Crystal, Space group, Functional, Remark, Enthalpy of formation [eV atom⁻¹], expt.
Ti4Pt4Ge3Si, Amm2, r²SCAN+SOC, doubtful: it includes the strain energy of another functional's geometry, -1.0, -
W2SnSe3S2Te, Cm, optB88-vdW, -, -0.3, -
TiNbCuAl3, R3m, LAK, doubtful: it includes the strain energy of another functional's geometry, -0.5, -
Sr3AsBr3, Pm-3m, r2SCAN, -, -2.2, -
WNbGe2, P-6m2, vdW-DF3-opt2, -, 0.0, -
Ti2Zr3WC3, P3m1, PET-OMAD-S (machine-learned potential), -, -0.6, -
FrNa2AsS4, I-42m, SCAN, -, -1.0, -
PdCu4Sn, F-43m, HSE06, -, -0.1, -
Ta4Pt, Fmmm, PET-OMAD-S (machine-learned potential), -, -0.2, -
Sn2SSe, I41/amd, optB88-vdW, -, -0.5, -
TiNi, P4/nmm, PET-OMat-S (machine-learned potential), -, -0.3, TiNi (phase not stated): formation enthalpy = -15.9 kcal/mol (298 K)
VRhGe, F-43m, PBEsol, -, -0.4, -
Na2LiAgBe4Sb4, C2/m, PET-OMat-S (machine-learned potential), -, -0.1, -
VMoN, P4/nmm, HSE06, doubtful: it includes the strain energy of another functional's geometry, -0.7, -
ordered TiS0.5Se0.5Te, Imm2, PBEsol, -, -0.9, -
Cu2SiS3, Imm2, r2SCAN, -, -0.6, -